Calculated properties

Ti10FeSb5 [#97] | PBEsol+DMFT at 600 K with a fixed double counting, paramagnetic | paramagnet's gap by DMFT: 0.0 eV | mass enhancement by DMFT: 1.40 | electronic heat capacity coefficient γ by DMFT, per formula unit: 47.9 mJ/(mol K²) | largest instantaneous local moment along one axis by DMFT: 2.01 μB | paramagnet's largest lasting local moment along one axis by DMFT: 0.90 μB